CaLa2Ru [R-3m]
functional: DFT-PBEsol
bulk modulus: 25 GPa